First-principles data

1. CH₃OH(ads) → CH₂OH(ads) + H(ads) on MeCp-covered Rh(111) (1.9 MeCp/nm²), 1.57 nm² cell: harmonic transition-state theory on rev-vdW-DF2 (remark: this method missed its lab check on clean surfaces' barriers) log10 of the forward rate constant in s⁻¹ (200 °C) 6.5, log10 of the forward rate constant in s⁻¹ (300 °C) 7.4, log10 of the forward rate constant in s⁻¹ (400 °C) 8.0, log10 of the backward rate constant in s⁻¹ (300 °C, per site at unit coverages) 7.4
2. SH/H-terminated Ge(100)-(2×1), one of each per dimer, with all SH groups on the same side of the dimer row, reaction S-H* + AlMe3 → S-AlMe2* + CH4 (first ligand exchange), 1.28 nm² cell: r²SCAN+rVV10 (remark: this method missed its lab check on barriers) activation barrier (from the adsorbed state) 0.54 eV, transition-state energy (relative to the separated reactants) -0.29 eV, reverse barrier (from the adsorbed products) 1.96 eV, overall barrier (largest rise from any state to a later one, desorption included) 0.54 eV